A C atom (bonded to 3 H and C; C-C 1.52 Å) of intact adsorbed acetylacetone (enol) on CoSi₂(111) (bare, Si-Co-Si termination) (surface coverage 0.91 nm⁻²) was studied in r²SCAN ΔSCF on r²SCAN+rVV10 geometries (remark: its lab check passed, but had no case like this), where its C 1s binding energy (referenced to the Fermi level, calibrated to one measured line) equals 284.24 eV.
A C atom (in CH3Ga; bonded to 3 H and Ga) of reacted GaMe3 (split into CH3Ga (on Ir) and 2 × CH3 (on Ir)) on Ir(111) slab with a p(2×2) array of O adatoms in threefold fcc positions (¼ monolayer) (surface coverage 0.98 nm⁻²) was studied in r²SCAN ΔSCF on r²SCAN+rVV10 geometries (remark: its lab check passed, but had no case like this; other products may be lower), where its C 1s binding energy (referenced to the Fermi level, calibrated to one measured line) equals 283.68 eV.
Within r²SCAN ΔSCF on r²SCAN+rVV10 geometries, a C atom (bonded to H and 2 C, and to Ru of the surface; one of 2 alike) of intact adsorbed thiophene on bare Ru(0001) surface (surface coverage 0.99 nm⁻²) (remark: its lab check passed, but had no case like this; at best metastable, as a reacted form is lower) is found to have a C 1s binding energy (referenced to the Fermi level, calibrated to one measured line) of 284.40 eV.
A C atom (bonded to 3 H and C; one of 3 alike) of intact adsorbed InEt3 on amorphous InGaZnO₄ surface with OH at an areal density of 6.9 nm⁻² (surface coverage 0.86 nm⁻²) was studied in r²SCAN ΔSCF on r²SCAN+rVV10 geometries (remark: its lab check passed, but had no case like this; one small patch, and a learned potential made the glass; the surface is metastable, as it has a lower form), where its C 1s BE (vs. E_vac of the adsorbate-free surface, one-point calibration to experiment) equals 289.21 eV.
A C atom (in a molecule with no bond to the surface; bonded to 3 H and Si; one of 3 alike) of intact adsorbed SiMe3(NEt2) on (101)-oriented α-cristobalite SiO₂ with a single-silanol surface concentration of 4.9 × 10¹⁴ cm⁻² (surface coverage 0.61 nm⁻²) was studied in HSE06 ΔSCF on r²SCAN+rVV10 geometries (remark: its lab check passed, but had no case like this), where its C 1s BE (vs. E_vac of the adsorbate-free surface, one-point calibration to experiment) equals 289.50 eV.
A C atom (in C8H8O2Ru; bonded to O and Ru, and to 3 Mo of the surface) of reacted tricarbonyl(1,3-cyclohexadiene)ruthenium (split into C8H8O2Ru (on Mo and O) and CO (on Mo)) on Mo(110), with half a layer of O in threefold hollows (2×1) (coverage 0.89 per nm²) was studied in RPBE ΔSCF on r²SCAN+rVV10 geometries (remark: its lab check passed, but had no case like this; other products may be lower), where its C 1s binding energy (referenced to the Fermi level, calibrated to one measured line) equals 285.25 eV.
Within r²SCAN ΔSCF on r²SCAN+rVV10 geometries, a C atom (bonded to 2 F and C, and to Si of the surface) of intact adsorbed hexafluorobutadiene on bare (001) surface of C54-TiSi₂ (surface coverage 0.64 nm⁻²) (remark: its lab check passed, but had no case like this; the thin slab distorts; the surface is metastable, as it has a lower form; at best metastable, as a reacted form is lower) is found to have a C 1s binding energy (referenced to the Fermi level, calibrated to one measured line) of 288.33 eV.
Within r²SCAN ΔSCF on r²SCAN+rVV10 geometries, a C atom (bonded to O, and to Si of the surface) of intact adsorbed CO on bare Si(100) in the p(2×2) buckled-dimer reconstruction (surface coverage 0.85 nm⁻²) (remark: less sure, as electrons probably drifted into a level that the hole pulls down) is found to have a C 1s BE (vs. E_vac of the adsorbate-free surface, one-point calibration to experiment) of 291.80 eV.
A C atom (in CCl2; bonded to 2 Cl) of reacted CCl4 (split into CCl2 (on Cu) and 2 × Cl (on Cu)) on bare Cu(111) surface (surface coverage 1.14 nm⁻²) was studied in RPBE ΔSCF on r²SCAN+rVV10 geometries (remark: its lab check passed, but had no case like this; other products may be lower), where its C 1s binding energy (referenced to the Fermi level, calibrated to one measured line) equals 284.12 eV.
A C atom (bonded to 3 C) of intact adsorbed benzaldehyde on hydroxylated monoclinic HfO2(-111), with 2.3 terminal OH and 2.3 bridging OH per nm² (coverage 0.76 per nm²) was studied in PBEsol ΔSCF on r²SCAN+rVV10 geometries (remark: its lab check passed, but had no case like this), where its C 1s BE (vs. E_vac of the adsorbate-free surface, one-point calibration to experiment) equals 290.85 eV.
A C atom (in CH3; bonded to 3 H, and to Si of the surface) of reacted AlMe2(OiPr) (split into C4H10AlO (on Ni and Si) and CH3 (on Si)) on bare, unpassivated NiSi(010) (space group No. 62, Pnma setting, b shortest) (surface coverage 0.44 nm⁻²) was studied in PBEsol ΔSCF on r²SCAN+rVV10 geometries (remark: its lab check passed, but had no case like this; the thin slab distorts; the surface is metastable, as it has a lower form; other products may be lower), where its C 1s binding energy (referenced to the Fermi level, calibrated to one measured line) equals 283.66 eV.
Within HSE06 ΔSCF on r²SCAN+rVV10 geometries, a C atom (bonded to 3 H and N) of intact adsorbed HNEtMe on amorphous Al2O3 with 7.2 OH per nm² (coverage 0.90 per nm²) (remark: one small patch, and a learned potential made the glass; the surface is metastable, as it has a lower form) is found to have a C 1s BE (vs. E_vac of the adsorbate-free surface, one-point calibration to experiment) of 291.41 eV.